DFT-r2SCAN gives the (110) Fe₄Cr surface (No. 69) an electron work function of 4.1 eV.
DFT-r2SCAN predicts that the (100) InPdBa surface (No. 57) has an electron work function of 1.9 eV.
DFT-r2SCAN predicts that the (111) surface of MgHf3 (Pm-3m) has an electron work function of 4.2 eV.
RPBE predicts that the (110) In₃BiTe₂ surface (No. 139) has an electron work function of 4.2 eV.
DFT-r2SCAN predicts that the (10-10) Mo₄Ta₃Ti₂ surface (No. 164) has an electron work function of 3.9 eV.
DFT-r2SCAN predicts that the (103) surface of Y2Ir2Ge (Immm) has an electron work function of 3.5 eV.
DFT-r2SCAN predicts that the (001) Cu₄La₅As₄O₄Cl₂ surface (No. 139) has an electron work function of 5.0 eV.
DFT-r2SCAN gives the (010) WNb surface (No. 65) an electron work function of 4.7 eV.